Computed values

Calculations on Ni4BC (P4/mmm) (on the lattice of Ag4BC) with DFT-r2SCAN yield a density of states within about 0.2 eV of the Fermi level of 0.522 states/eV per atom.
Calculations on ScK2RbBr6 (R3) with B1WC yield a volume of 37.3 Å³ per atom.